Simulation summary

α-cristobalite SiO$_2$(101) surface with a single-silanol density of 4.9 nm⁻², reaction O-BCl2* + H2O + H2O → O-BCl(OH)* + HCl + H2O (co-reactant's ligand exchange; following O-H* + BCl3 → O-BCl2* + HCl; the grafted B is bonded to one O of the surface), periodic surface cell, 1.63 nm² by HSE06-D3(BJ)//r2SCAN+rVV10 (remark: r2SCAN+rVV10 missed its lab check on barriers) -> activation barrier (from the adsorbed state) 0.30 eV, transition-state energy (relative to the separated reactants) -1.36 eV, reverse barrier (from the adsorbed products) 0.11 eV, overall barrier (largest rise from any state to a later one, desorption included) 1.19 eV
amorphous InGaZnO4 (cooled at 3 K/ps), Zn atom (bonded to 4 O at 1.98 to 2.10 Å), defect-free, quenched sample 4 by r2SCAN with semicore states (remark: such values missed their lab check; a learned potential made the glass) -> quadrupole coupling C_Q of ⁶⁷Zn -24.5 MHz